{"compound": "amorphous In-Ga oxide (In:Ga = 2:1)", "system": "O atom (bonded to 1 In and 2 Ga; 3.03 Å from the defect) at an O vacancy (charge 0; the missing O was bonded to 2 In and 1 Ga; nearest metals In at 1.6 Å, Ga at 1.7 Å, In at 2.6 Å, In at 3.3 Å and In at 3.6 Å)", "method": "LAK on r2SCAN geometries", "remark": "such values missed their lab check; a learned potential made the glass", "NQCC C_Q for ¹⁷O [MHz]": 5.17}